Crystal	Space group	Functional	Result
In2 Nb1 O8 V1	I-4	r2SCAN	density 6.153 g/cm³; mean distance to the nearest neighbour 1.879 Å; lattice constant a 5.003 Å; lattice constant c 10.81 Å; mean distance from V to its 4 nearest neighbours 1.734 Å; mean distance from Nb to its 4 nearest neighbours 1.888 Å
Bi1 In4 Sb3	I4mm	PBEsol	density 7.668 g/cm³; mean distance to the nearest neighbour 3.022 Å; lattice constant a 6.829 Å; lattice constant c 9.599 Å; mean distance from Bi to its 4 nearest neighbours 3.077 Å; mean distance from Sb to its 4 nearest neighbours 3.016 Å